Relaxed structures from a DFT study of these cases:
- an N vacancy with added 2 F near the interface of SiO2 on the polar faces of GaN
- an N vacancy near the interface of SiO2 on the polar faces of GaN

They can include metastable forms and reference structures, such as a clean host or a free molecule. Learned potentials proposed many of the starting structures, and made any amorphous part.

A periodic cell (F2Ga79H6N74O73Si33, charge -1), relaxed in r2SCAN:
267
Lattice="11.4786 0 0 -0.4415 11.4701 0 0.483 -0.349 25.1699" pbc="T T T"
N 2.284 8.88 0.427
N 8.45 7.236 0.487
N 4.583 11.141 0.58
N 9.366 4.212 0.681
N 6.237 4.913 0.729
N 3.209 5.764 0.698
N 0.104 6.509 0.699
N 5.4 8.042 0.667
N 1.873 0.492 0.845
N 0.999 3.5 0.832
N 10.697 9.595 0.81
N 7.71 10.38 0.811
N 10.303 1.221 0.886
N 7.184 1.955 0.874
N 4.095 2.757 0.952
Ga 10.241 7.767 1.24
Ga 4.06 9.379 1.205
Ga 3.709 0.914 1.335
Ga 11.108 4.768 1.345
Ga 8.002 5.466 1.252
Ga 1.866 7.09 1.253
Ga 7.187 8.578 1.309
Ga 1.013 10.122 1.318
Ga 6.746 0.142 1.364
Ga 8.961 2.461 1.421
Ga 2.749 4.03 1.431
Ga 4.982 6.234 1.356
Ga 0.549 1.739 1.493
Ga 5.867 3.215 1.51
Ga 9.44 10.921 1.472
N 8.044 5.529 3.239
N 1.885 7.079 3.227
N 10.237 7.81 3.224
N 4.075 9.352 3.2
N 6.736 0.156 3.319
N 3.669 0.924 3.312
N 11.133 4.755 3.295
N 4.967 6.288 3.292
N 7.174 8.57 3.259
N 1.01 10.103 3.27
N 0.568 1.714 3.407
N 8.935 2.469 3.367
N 5.855 3.221 3.419
N 2.751 4.013 3.36
N 9.401 10.882 3.39
Ga 9.366 4.27 3.946
Ga 3.199 5.808 3.947
Ga 0.109 6.553 3.885
Ga 8.494 7.296 3.923
Ga 5.393 8.081 3.906
Ga 2.334 8.844 3.925
Ga 10.726 9.58 3.93
Ga 1.902 0.415 3.952
Ga 10.272 1.203 4.014
Ga 7.176 1.932 4.003
Ga 4.071 2.712 3.995
Ga 0.982 3.511 3.995
Ga 6.295 5.029 3.961
Ga 7.62 10.355 3.951
Ga 4.532 11.113 3.951
N 0.121 6.551 5.842
N 1.889 0.423 5.895
N 10.269 1.196 5.95
N 7.162 1.947 5.936
N 4.067 2.725 5.939
N 0.978 3.502 5.921
N 9.368 4.272 5.887
N 6.277 5.031 5.9
N 3.211 5.803 5.889
N 8.494 7.314 5.887
N 5.4 8.079 5.871
N 2.337 8.851 5.879
N 10.734 9.604 5.872
N 7.617 10.368 5.896
N 4.537 11.122 5.912
Ga 8.93 2.486 6.538
Ga 2.737 4.029 6.549
Ga 11.135 4.781 6.546
Ga 8.033 5.517 6.538
Ga 1.879 7.066 6.528
Ga 10.291 7.829 6.499
Ga 7.154 8.6 6.523
Ga 9.393 10.856 6.543
Ga 6.744 0.163 6.581
Ga 3.643 0.925 6.553
Ga 0.578 1.704 6.556
Ga 5.846 3.247 6.558
Ga 4.967 6.303 6.575
Ga 4.094 9.345 6.572
Ga 1.01 10.121 6.552
N 10.286 7.849 8.439
N 6.76 0.168 8.541
N 3.644 0.932 8.498
N 0.587 1.693 8.498
N 8.913 2.498 8.459
N 5.844 3.259 8.5
N 2.711 4.044 8.476
N 11.124 4.776 8.479
N 8.011 5.522 8.489
N 4.977 6.3 8.538
N 1.882 7.069 8.455
N 7.161 8.606 8.483
N 4.116 9.35 8.54
N 1.023 10.134 8.498
N 9.397 10.85 8.48
Ga 8.516 7.318 8.887
Ga 10.249 1.208 9.025
Ga 4.039 2.764 9.055
Ga 9.361 4.271 9.143
Ga 0.114 6.569 9.143
Ga 2.31 8.828 9.13
Ga 4.541 11.165 9.147
Ga 1.898 0.429 9.213
Ga 7.17 1.984 9.152
Ga 0.96 3.493 9.165
Ga 3.188 5.806 9.19
Ga 5.443 8.058 9.214
Ga 10.751 9.605 9.192
Ga 7.661 10.356 9.205
Ga 6.263 5.015 9.254
F 8.421 7.305 10.743
N 10.198 1.242 10.902
N 3.975 2.795 10.928
N 0.114 6.585 11.017
N 7.139 1.991 11.101
N 0.896 3.442 11.121
N 9.319 4.29 11.058
N 3.199 5.805 11.104
N 2.333 8.831 11.064
N 10.835 9.666 11.111
N 4.54 11.183 11.149
N 5.43 8.092 11.218
N 7.718 10.341 11.176
N 1.944 0.464 11.259
N 6.198 4.955 11.265
Ga 4.067 9.372 11.469
Ga 3.732 1.096 11.743
Ga 0.432 1.616 11.665
Ga 8.936 2.486 11.72
Ga 5.691 3.128 11.714
Ga 11.108 4.842 11.667
Ga 9.549 10.944 11.669
Ga 6.803 0.203 11.753
Ga 2.675 4.031 11.77
Ga 1.836 7.026 11.811
Ga 1.081 10.105 11.871
Ga 7.947 5.32 12.001
Ga 4.899 6.29 11.98
Ga 7.095 8.693 12.098
Ga 10.381 7.876 12.191
F 7.305 6.937 12.795
O 11.012 0.314 13.175
O 4.825 2.102 13.203
H 2.654 3.96 13.289
H 1.743 7.034 13.331
O 6.743 0.244 13.538
O 9.123 2.08 13.481
O 11.167 5.074 13.459
O 8.5 4.83 13.629
O 1.529 9.811 13.612
O 4.703 6.265 13.803
O 7.06 9.209 13.816
Si 9.939 0.949 14.28
Si 9.868 5.201 14.382
Si 7.023 10.652 14.505
Si 4.909 2.512 14.796
O 8.545 11.2 14.801
O 6.109 3.618 14.874
O 3.249 8.134 14.899
Si 2.421 9.523 14.905
O 3.561 10.695 14.937
Si 3.897 6.67 15.14
O 3.463 3.077 15.224
O 9.749 6.65 15.167
O 2.687 5.592 15.424
O 10.745 1.584 15.529
O 9.998 4.158 15.593
O 5.233 1.331 15.836
O 6.103 10.549 15.846
O 0.977 3.491 15.964
Si 2.471 4.089 15.989
O 7.457 5.753 16.002
Si 4.64 11.206 16.035
Si 10.931 3.039 16.225
Si 6.854 4.239 16.182
Si 8.665 6.821 16.344
O 1.565 9.559 16.267
O 4.796 6.749 16.538
O 8.327 8.412 16.574
O 7.882 3.155 16.81
O 10.552 9.863 16.868
O 5.684 4.418 17.302
O 2.843 4.085 17.542
Si 0.552 9.59 17.493
Si 9.072 9.561 17.458
O 4.06 10.84 17.499
O 8.157 10.883 17.703
O 10.362 2.955 17.761
Si 5.335 5.91 17.841
O 9.212 6.365 17.814
Si 8.776 3.047 18.17
O 0.592 8.18 18.32
O 0.981 10.801 18.508
O 6.686 6.418 18.637
Si 2.847 4.861 18.933
Si 4.808 -0.216 19.032
Si 7.968 0.163 19.015
O 8.395 1.711 18.983
O 4.17 5.805 18.968
Si 8.207 5.92 19.011
O 9.403 9.082 18.983
O 6.383 0.051 19.113
O 8.379 4.306 19.128
O 1.533 5.787 19.121
O 4.037 1.179 19.343
Si 1.034 7.254 19.577
Si 1.18 -0.159 20.033
O 2.894 3.661 19.999
O 3.935 10.028 20.018
O 1.661 1.365 20.302
Si 3.124 2.102 20.32
O 2.286 7.967 20.306
Si 9.453 10.02 20.314
O 8.652 6.591 20.411
O 8.107 10.902 20.352
O 10.653 11.106 20.364
O 11.278 7.023 20.625
Si 2.813 9.343 20.966
O 1.576 10.384 21.059
Si 9.823 7.305 21.266
O 9.609 8.901 21.454
O 3.924 2.214 21.717
O 5.355 0.058 22.308
O 3.229 8.966 22.498
Si 4.83 1.482 22.811
O 9.667 6.729 22.804
O 5.745 8.972 23.377
O 4.913 4.483 23.491
O 11.065 4.59 23.526
O 2.321 5.07 23.536
O 1.098 7.668 23.501
O 6.041 2.248 23.579
O 9.772 2.242 23.596
O 8.354 4.419 23.609
O 6.979 6.584 23.636
O 1.125 1.221 23.718
O 7.784 -0.23 23.774
O 4.28 6.925 23.779
Si 2.257 8.726 23.792
O 8.346 8.658 23.778
Ga 5.598 10.709 23.755
O 9.913 10.68 23.798
Ga 0.751 5.914 23.91
Si 8.536 7.072 23.911
O 1.594 10.219 23.878
O 3.709 1.008 23.957
Si 9.783 3.781 24.027
Ga 6.597 4.021 23.954
Ga 10.858 0.918 24.086
Si 3.771 5.402 24.072
Si 5.736 7.575 24.066
Si 8.447 10.19 24.21
Si 2.299 0.294 24.258
H 7.636 1.576 25.018
H 1.494 3.095 24.979
H 11.132 9.366 24.963
H 4.657 2.439 25.107

A periodic cell (F2Ga79H6N74O73Si33, charge +1), relaxed in r2SCAN:
267
Lattice="11.4786 0 0 -0.4415 11.4701 0 0.483 -0.349 25.1699" pbc="T T T"
N 2.327 8.87 0.434
N 8.483 7.222 0.528
N 4.622 11.144 0.596
N 9.411 4.203 0.704
N 6.278 4.907 0.744
N 3.252 5.758 0.717
N 0.144 6.5 0.723
N 5.438 8.044 0.685
N 1.917 0.485 0.849
N 1.043 3.49 0.848
N 10.738 9.585 0.83
N 10.348 1.21 0.904
N 7.23 1.952 0.893
N 7.75 10.387 0.854
N 4.145 2.748 0.964
Ga 4.1 9.379 1.204
Ga 3.749 0.909 1.338
Ga 8.045 5.45 1.268
Ga 1.91 7.086 1.257
Ga 10.283 7.757 1.253
Ga 7.227 8.579 1.323
Ga 1.06 10.114 1.314
Ga 6.784 0.142 1.379
Ga 9.011 2.451 1.433
Ga 2.796 4.02 1.43
Ga 11.154 4.757 1.358
Ga 5.03 6.231 1.361
Ga 0.595 1.727 1.499
Ga 5.915 3.212 1.52
Ga 9.487 10.915 1.492
N 1.941 7.073 3.245
N 4.132 9.346 3.212
N 6.794 0.147 3.346
N 3.719 0.916 3.326
N 11.19 4.742 3.322
N 8.105 5.516 3.263
N 5.031 6.283 3.307
N 10.294 7.801 3.251
N 7.234 8.561 3.281
N 1.064 10.098 3.281
N 0.625 1.703 3.425
N 8.997 2.457 3.39
N 5.915 3.214 3.438
N 2.808 4.002 3.368
N 9.462 10.873 3.419
Ga 3.261 5.797 3.932
Ga 0.167 6.543 3.887
Ga 8.549 7.283 3.929
Ga 5.454 8.079 3.905
Ga 2.393 8.842 3.918
Ga 10.786 9.57 3.936
Ga 4.585 11.105 3.948
Ga 1.956 0.404 3.959
Ga 10.333 1.194 4.027
Ga 7.239 1.924 4.009
Ga 4.129 2.703 3.986
Ga 1.045 3.497 3.998
Ga 9.42 4.256 3.956
Ga 6.358 5.022 3.968
Ga 7.681 10.342 3.959
N 1.952 0.41 5.924
N 4.137 2.717 5.938
N 1.054 3.485 5.942
N 9.429 4.252 5.917
N 6.361 5.028 5.923
N 3.289 5.789 5.884
N 0.189 6.537 5.868
N 8.563 7.294 5.913
N 5.479 8.082 5.884
N 2.407 8.853 5.888
N 10.804 9.59 5.898
N 7.698 10.344 5.922
N 4.599 11.114 5.918
N 10.345 1.182 5.985
N 7.24 1.936 5.955
Ga 3.715 0.923 6.542
Ga 5.915 3.238 6.538
Ga 2.821 4.019 6.535
Ga 11.198 4.754 6.524
Ga 5.043 6.306 6.549
Ga 1.968 7.062 6.486
Ga 10.349 7.816 6.491
Ga 7.236 8.577 6.54
Ga 6.813 0.142 6.553
Ga 0.651 1.694 6.571
Ga 9.005 2.465 6.557
Ga 8.114 5.508 6.565
Ga 4.168 9.338 6.564
Ga 1.076 10.106 6.558
Ga 9.47 10.843 6.554
N 1.997 7.07 8.42
N 6.838 0.13 8.505
N 3.722 0.937 8.5
N 9.004 2.46 8.506
N 5.922 3.257 8.483
N 2.811 4.041 8.481
N 11.187 4.74 8.483
N 5.065 6.32 8.513
N 10.36 7.823 8.459
N 7.27 8.571 8.539
N 1.083 10.114 8.545
N 9.495 10.828 8.521
N 0.676 1.696 8.555
N 8.117 5.51 8.564
N 4.198 9.34 8.552
Ga 0.237 6.538 8.984
Ga 8.61 7.297 8.974
Ga 10.342 1.175 9.066
Ga 7.216 1.943 9.095
Ga 4.141 2.76 9.075
Ga 1.068 3.522 9.13
Ga 3.298 5.808 9.146
Ga 2.404 8.819 9.128
Ga 4.619 11.163 9.12
Ga 2.002 0.408 9.193
Ga 9.437 4.222 9.179
Ga 6.322 5.021 9.212
Ga 5.531 8.059 9.213
Ga 10.816 9.564 9.199
Ga 7.735 10.349 9.194
N 0.317 6.521 10.852
N 10.373 1.158 10.988
N 7.177 1.933 11.008
N 4.087 2.795 10.966
F 8.814 7.357 10.978
N 3.322 5.816 11.065
N 2.42 8.836 11.083
N 7.801 10.372 11.141
N 4.601 11.203 11.09
N 1.012 3.533 11.156
N 9.428 4.168 11.172
N 6.229 5.027 11.164
N 10.859 9.485 11.219
N 2.017 0.432 11.296
N 5.531 8.113 11.265
Ga 0.616 1.705 11.478
Ga 4.152 9.418 11.478
Ga 11.173 4.882 11.622
Ga 8.959 2.325 11.7
Ga 6.865 0.216 11.757
Ga 3.829 1.086 11.771
Ga 5.832 3.128 11.776
Ga 2.84 4.06 11.771
Ga 2.01 7.021 11.769
Ga 10.635 7.667 11.774
Ga 9.583 10.863 11.77
Ga 1.141 10.071 11.923
Ga 7.913 5.04 11.999
Ga 4.98 6.311 11.962
Ga 6.988 8.967 12.184
F 7.269 3.568 13.046
O 10.744 6.222 13.088
O 4.856 1.933 13.25
O 8.683 1.449 13.269
H 2.834 4.014 13.293
H 1.771 6.91 13.268
O 6.118 10.695 13.278
O 10.711 -0.186 13.427
O 8.243 6.036 13.425
O 1.392 9.623 13.646
O 4.788 6.44 13.781
O 7.559 8.773 13.894
Si 9.617 5.798 14.218
Si 9.648 0.671 14.309
Si 6.984 10.148 14.587
O 9.929 4.263 14.67
Si 4.787 2.359 14.851
O 5.758 3.656 15.013
O 3.09 8.027 15.002
Si 2.275 9.425 14.969
O 3.389 10.619 14.976
Si 3.907 6.634 15.132
O 8.201 11.106 15.063
O 10.421 1.726 15.269
O 3.282 2.769 15.307
O 2.827 5.408 15.277
O 0.794 3.615 15.525
O 9.705 6.801 15.464
O 5.332 1.123 15.739
Si 10.702 3.258 15.73
O 5.873 10.087 15.754
Si 2.344 3.982 15.876
O 7.38 5.722 16.038
Si 4.568 11.022 16.017
Si 6.642 4.251 16.233
O 1.387 9.538 16.295
O 4.777 6.714 16.538
Si 8.471 6.875 16.509
O 7.728 3.146 16.669
O 8.078 8.451 16.683
O 10.37 9.856 16.88
O 10.176 3.41 17.272
O 5.577 4.407 17.441
O 2.437 4.071 17.467
Si 0.371 9.577 17.525
Si 8.9 9.594 17.523
O 4.09 10.781 17.53
O 7.947 10.881 17.718
Si 5.184 5.909 17.914
Si 8.707 3.147 17.974
O 9.031 6.455 17.957
O 0.423 8.153 18.311
O 0.799 10.784 18.538
O 8.566 1.759 18.775
O 6.507 6.415 18.754
Si 2.605 4.82 18.881
O 3.911 5.794 18.887
Si 7.919 0.29 19.007
O 8.236 4.298 19.028
O 9.274 9.15 19.039
Si 4.788 -0.19 19.053
O 6.325 0.3 19.149
Si 8.037 5.912 19.116
O 1.326 5.765 19.178
O 3.886 1.132 19.298
Si 0.907 7.274 19.588
O 2.784 3.615 19.921
O 3.97 10.021 20.022
Si 1.107 -0.183 20.086
O 2.211 7.993 20.22
O 1.563 1.352 20.345
Si 3.033 2.074 20.312
Si 9.331 10.068 20.384
O 8.059 11.063 20.357
O 8.534 6.51 20.525
O 10.609 11.046 20.516
O 11.16 7.133 20.657
Si 2.808 9.324 20.928
O 1.601 10.393 21.047
Si 9.701 7.326 21.313
O 9.353 8.903 21.489
O 3.912 2.203 21.665
O 5.352 0.062 22.31
O 3.228 8.895 22.442
Si 4.83 1.5 22.783
O 9.666 6.748 22.85
O 5.734 8.98 23.396
O 6.058 2.257 23.54
O 4.943 4.489 23.5
O 11.091 4.591 23.539
O 1.113 7.667 23.531
O 9.798 2.231 23.625
O 8.389 4.42 23.638
O 2.349 5.064 23.563
O 1.147 1.199 23.726
O 6.988 6.571 23.662
O 7.812 -0.236 23.799
O 4.297 6.93 23.806
Si 2.301 8.705 23.776
Ga 5.621 10.727 23.751
O 9.936 10.654 23.823
Ga 0.778 5.91 23.924
O 8.322 8.641 23.87
O 1.681 10.215 23.871
O 3.726 1.053 23.955
Si 9.818 3.773 24.045
Ga 6.626 4.016 23.954
Si 8.54 7.055 23.963
Ga 10.883 0.897 24.094
Si 3.801 5.401 24.087
Si 5.756 7.582 24.081
Si 8.468 10.182 24.248
Si 2.34 0.294 24.256
H 7.69 1.57 25.036
H 1.534 3.086 24.994
H 11.166 9.353 24.982
H 4.71 2.423 25.118

A periodic cell (F2Ga79H6N74O73Si33, charge +1), relaxed in r2SCAN:
267
Lattice="11.4786 0 0 -0.4415 11.4701 0 0.483 -0.349 25.1699" pbc="T T T"
N 2.297 8.838 0.434
N 8.454 7.189 0.505
N 4.591 11.103 0.59
N 9.379 4.169 0.694
N 6.246 4.87 0.744
N 3.222 5.722 0.705
N 0.117 6.467 0.709
N 5.407 8.005 0.676
N 1.011 3.453 0.841
N 10.705 9.546 0.824
N 7.717 10.346 0.84
N 1.88 0.444 0.852
N 10.314 1.176 0.899
N 7.195 1.913 0.889
N 4.107 2.71 0.963
Ga 10.25 7.718 1.241
Ga 4.069 9.34 1.204
Ga 3.715 0.868 1.332
Ga 11.123 4.723 1.344
Ga 8.013 5.418 1.255
Ga 1.88 7.05 1.251
Ga 7.195 8.539 1.311
Ga 1.024 10.073 1.313
Ga 6.751 0.101 1.37
Ga 8.975 2.415 1.423
Ga 2.762 3.986 1.424
Ga 4.995 6.195 1.355
Ga 0.561 1.69 1.494
Ga 5.878 3.171 1.514
Ga 9.452 10.877 1.48
N 1.903 7.029 3.24
N 10.254 7.756 3.241
N 4.093 9.301 3.213
N 6.752 0.101 3.337
N 3.682 0.87 3.323
N 11.152 4.702 3.307
N 8.062 5.474 3.254
N 4.986 6.241 3.302
N 7.192 8.518 3.273
N 1.026 10.05 3.279
N 0.585 1.659 3.418
N 8.953 2.412 3.381
N 5.87 3.167 3.431
N 2.769 3.96 3.363
N 9.42 10.826 3.409
Ga 9.384 4.213 3.938
Ga 3.218 5.753 3.934
Ga 0.128 6.5 3.879
Ga 8.509 7.241 3.918
Ga 5.413 8.033 3.903
Ga 2.354 8.796 3.92
Ga 10.746 9.525 3.928
Ga 4.547 11.06 3.949
Ga 1.917 0.358 3.952
Ga 10.292 1.147 4.014
Ga 7.193 1.877 3.998
Ga 4.083 2.657 3.985
Ga 1.003 3.455 3.985
Ga 6.31 4.975 3.953
Ga 7.638 10.3 3.952
N 1.907 0.356 5.912
N 7.183 1.883 5.944
N 4.08 2.663 5.944
N 1.004 3.438 5.923
N 9.391 4.203 5.896
N 6.298 4.969 5.906
N 3.238 5.739 5.89
N 0.145 6.491 5.86
N 8.514 7.246 5.906
N 5.432 8.025 5.887
N 2.365 8.801 5.893
N 10.761 9.539 5.889
N 7.645 10.301 5.918
N 4.559 11.06 5.925
N 10.296 1.128 5.969
Ga 3.664 0.861 6.546
Ga 0.606 1.645 6.549
Ga 8.951 2.414 6.524
Ga 5.86 3.181 6.531
Ga 2.759 3.968 6.539
Ga 11.16 4.707 6.517
Ga 8.055 5.445 6.52
Ga 1.918 7.012 6.497
Ga 10.306 7.767 6.483
Ga 7.186 8.534 6.531
Ga 9.422 10.786 6.541
Ga 6.766 0.097 6.57
Ga 4.992 6.248 6.553
Ga 4.125 9.285 6.571
Ga 1.033 10.057 6.559
N 1.938 7.019 8.436
N 6.788 0.091 8.544
N 3.666 0.86 8.506
N 0.621 1.638 8.514
N 8.938 2.408 8.461
N 5.85 3.186 8.485
N 2.73 3.985 8.487
N 11.152 4.696 8.475
N 8.036 5.426 8.497
N 5.008 6.249 8.531
N 10.299 7.772 8.455
N 7.22 8.528 8.532
N 1.043 10.061 8.541
N 9.441 10.763 8.505
N 4.164 9.277 8.564
Ga 8.54 7.212 8.888
Ga 10.29 1.126 9.003
Ga 4.054 2.692 9.043
Ga 0.172 6.498 9.01
Ga 7.173 1.913 9.116
Ga 9.394 4.171 9.101
Ga 2.364 8.769 9.135
Ga 4.566 11.098 9.145
Ga 1.926 0.369 9.211
Ga 0.989 3.431 9.169
Ga 6.261 4.938 9.197
Ga 3.228 5.747 9.161
Ga 5.497 7.989 9.221
Ga 10.778 9.517 9.197
Ga 7.693 10.302 9.209
F 8.53 6.938 10.834
N 10.26 1.122 10.884
N 3.974 2.73 10.926
N 0.209 6.522 10.885
N 7.131 1.95 11.067
N 9.383 4.14 11.06
N 3.249 5.755 11.087
N 2.421 8.776 11.091
N 0.899 3.414 11.194
N 6.193 4.907 11.228
N 10.86 9.484 11.205
N 7.753 10.344 11.193
N 4.56 11.123 11.152
N 1.948 0.4 11.274
N 5.572 8.013 11.268
Ga 4.17 9.302 11.507
Ga 8.952 2.327 11.636
Ga 11.118 4.826 11.613
Ga 0.45 1.556 11.696
Ga 5.687 3.07 11.718
Ga 9.587 10.858 11.718
Ga 6.804 0.184 11.751
Ga 3.746 1.03 11.758
Ga 2.72 3.984 11.776
Ga 7.968 5.156 11.784
Ga 1.933 6.983 11.779
Ga 10.539 7.665 11.885
Ga 1.153 10.04 11.895
Ga 4.925 6.238 11.982
Ga 7.159 8.785 12.167
F 8.995 8.238 12.785
O 10.656 6.008 13.08
O 10.963 0.3 13.204
O 4.799 2.101 13.216
H 2.695 4.004 13.296
H 1.655 6.964 13.282
O 8.978 2.007 13.412
O 6.668 0.162 13.525
O 8.139 5.549 13.495
O 1.445 9.79 13.655
O 4.773 6.322 13.794
O 6.832 9.106 13.889
Si 9.566 5.637 14.248
Si 9.829 0.932 14.26
Si 6.925 10.591 14.532
O 8.477 11.129 14.742
Si 4.845 2.555 14.808
O 6.01 3.71 14.837
O 3.253 8.183 14.797
O 9.95 4.237 14.928
Si 2.389 9.548 14.93
O 3.489 10.756 14.967
Si 3.921 6.74 15.11
O 3.391 3.097 15.247
O 9.64 6.848 15.307
O 2.722 5.647 15.359
O 10.584 1.715 15.456
O 0.857 3.686 15.644
O 5.212 1.382 15.836
Si 10.798 3.264 15.914
Si 2.381 4.167 15.921
O 6.036 10.576 15.882
O 7.377 5.855 16.011
Si 5.024 -0.211 16.066
Si 6.728 4.349 16.154
O 1.552 9.523 16.297
O 4.774 6.859 16.519
Si 8.509 6.969 16.454
O 8.176 8.549 16.649
O 7.81 3.288 16.701
O 10.52 9.858 16.833
O 5.559 4.501 17.267
O 10.26 3.394 17.449
O 2.541 4.15 17.506
Si 0.506 9.578 17.507
Si 9.042 9.663 17.478
O 4.032 10.894 17.531
O 8.175 11.014 17.659
Si 5.225 5.99 17.84
O 9.086 6.492 17.884
Si 8.736 3.221 18.042
O 0.521 8.154 18.295
O 0.912 10.783 18.533
O 6.561 6.473 18.668
O 8.507 1.84 18.826
Si 2.71 4.883 18.922
O 4.007 5.865 18.885
Si 8 0.313 18.963
O 9.381 9.203 19
Si 4.842 -0.173 19.06
O 6.41 0.197 19.06
O 8.272 4.385 19.078
Si 8.085 5.997 19.065
O 1.418 5.797 19.245
O 4.036 1.191 19.387
Si 0.962 7.305 19.607
O 2.918 3.674 19.952
O 4.018 10.031 20.019
Si 1.188 -0.131 20.059
O 1.629 1.416 20.262
Si 3.105 2.123 20.332
O 2.231 8.055 20.265
O 8.136 11.089 20.316
Si 9.418 10.113 20.352
O 8.549 6.637 20.463
O 10.689 11.101 20.483
O 11.188 7.155 20.642
Si 2.852 9.381 20.954
O 1.682 10.493 21.066
Si 9.731 7.377 21.294
O 9.435 8.963 21.475
O 3.877 2.222 21.748
O 5.356 0.057 22.297
O 3.24 8.942 22.477
Si 4.811 1.472 22.815
O 9.65 6.746 22.811
O 5.728 8.948 23.388
O 4.932 4.477 23.483
O 11.059 4.572 23.531
O 1.125 7.62 23.497
O 6.025 2.227 23.593
O 9.776 2.207 23.612
O 8.364 4.401 23.63
O 2.329 5.015 23.552
O 6.965 6.544 23.647
O 1.127 1.173 23.727
Ga 5.596 10.692 23.741
O 7.785 -0.262 23.794
O 4.263 6.905 23.795
O 8.308 8.616 23.837
Si 2.282 8.681 23.778
O 9.912 10.631 23.823
Ga 0.764 5.874 23.911
Si 8.521 7.029 23.933
O 1.605 10.168 23.885
O 3.712 0.964 23.969
Si 9.791 3.748 24.036
Ga 6.604 3.994 23.958
Ga 10.859 0.873 24.089
Si 3.777 5.37 24.074
Si 5.729 7.548 24.071
Si 8.442 10.153 24.235
Si 2.303 0.245 24.259
H 7.648 1.532 25.032
H 1.506 3.045 24.987
H 11.138 9.32 24.977
H 4.683 2.388 25.118
